DFT results

With r2SCAN, we obtain for L12 Cu3Al in Pm-3m a volume of 12.1 A^3/atom.

Calculations on TiMo3S5Te3 in P3m1 with rev-vdW-DF2 yield a density ρ of 5.953 g/cm3, an average nearest-neighbour interatomic distance of 2.542 angstrom, a lattice parameter a of 3.274 angstrom, a lattice parameter c of 26.40 angstrom and an average of the 6 shortest interatomic distances from the Ti site of 2.789 angstrom.